Crystal; Symmetry; System; Method; Atomic volume [Å³ per atom]
intermetallic TiTaAl6; C2/m; -2% (001) biaxial strain; PBEsol; 15.1